crystal & space group & system & functional & result \\
\hline
Ga₂In₂AsP₂Sb & P2, monoclinic & at 1 GPa & r²SCAN & longest distance from As to its first shell of neighbours 2.611 Å; change in volume -1.496 % \\
GaAl₂InAs₂Sb₂ & Pm, monoclinic & -0.75% biaxial strain in the (010) plane & r²SCAN & longest distance from As to its first shell of neighbours 2.621 Å; strain normal to the (010) plane 0.497 % \\